## Mn4FeGeB2 (I4/mcm)
DFT (r2SCAN) results
volume per atom: 11 Å3/atom